DFT results

A slab cut parallel to the (10-10) plane of Ga2VZr6 (about 13 Å thick (on the ordered crystal's own axes), with In for the outermost Ga) was studied in DFT (PBEsol), where its calculated Eg equals 0.00 eV.
Within DFT (PBEsol), a (0001) film of Ag3Sn (about 7 Å thick) (remark: doubtful) is found to have a density of electronic states g(E) within roughly 0.2 eV on either side of the Fermi level of 0.328 states/eV per atom.
Pt2Pd3Mn in C2 was studied in DFT (PBEsol) (remark: not the ground state), where its density of electronic states g(E) within roughly 0.4 eV on either side of the Fermi level equals 1.083 states/eV per atom, its electron spin polarization in an energy window around EF equals 23.89 %, its Hill shear modulus equals 71.23 GPa, its Hill Young's modulus EH equals 192.4 GPa, its highest Gamma-point phonon wavenumber of the calculated cell equals 228.0 cm⁻¹ and its maximum site-projected spin moment equals 3.901 μ_B.
Sn2CaS5 in P-1 was studied in HISS, where its calculated direct band gap equals 2.154 eV.